formula; symmetry; method; result
H3Li2O3Rb; P21/m, no. 11; HSE06; theoretical electronic band gap 6.40 eV
MgRh2Zn; Fm-3m, no. 225; r2SCAN; "elastic modulus c11 226 GPa; elastic modulus c12 127 GPa; elastic modulus c44 94.6 GPa"